## Ti2MnPt2CuAl2 in P-4m2, Si(Al) center, 1 of 8 replaced
r²SCAN+SOC results
remark: doubtful: it includes the strain energy of another functional's geometry
substitutional energy: 0.92 eV

## Hf2PdGe2 in P4/mbm, As substituting for Ge, 1 in 12
PET-OMat-S (machine-learned potential) results
substitutional energy: 0.11 eV

## BaIr2In9 in P6/mmm, Sn(In) center (10-fold site), 1 of 18 replaced
MACE-MPA-0 (machine-learned potential) results
substitutional energy: 0.03 eV

## Bi2Se3O10 in C2/c, Al substituting for Se (3-fold site), 1 in 6
HSE results
remark: doubtful: it includes the strain energy of another functional's geometry
substitutional energy: -2.81 eV

## ZrSe3 in P21/m, Si substituting for Se (site 2 of 3), 1 in 24
rVV10 results
substitutional energy: 1.31 eV

## CsSbF4 in C2, O substituting for F (1-fold site), 1 in 16
HSE results
substitutional energy: 2.68 eV

## TiTa3Co7Cu in P3m1, Ni(Co) center (next to 6 Co), 1 of 21 replaced
r²SCAN+rVV10 results
remark: doubtful: it includes the strain energy of another functional's geometry
substitutional energy: -0.21 eV

## Hf3Te2 in I4/mmm, Pb substituting for Hf (13-fold site), 1 in 15
rev-vdW-DF2 results
remark: doubtful: it includes the strain energy of another functional's geometry
substitutional energy: 1.80 eV

## famatinite Cu3SbS4, Ag(Sb) center, 1 of 4 replaced
MACE-MPA-0 (machine-learned potential) results
substitutional energy: 1.04 eV

## CaP2N4 in Cc, Mo(P) center (site 2 of 2), 1 of 8 replaced
LDA results
remark: doubtful: it includes the strain energy of another functional's geometry
substitutional energy: 2.93 eV

## RbCl in R3m, Ba substituting for Rb (site 1 of 2), 1 in 14
r²SCAN results
remark: doubtful
substitutional energy: 0.86 eV

## Ti2AlN in P63/mmc, Mo substituting for Al, 1 in 8
MACE-MPA-0 (machine-learned potential) results
substitutional energy: 0.91 eV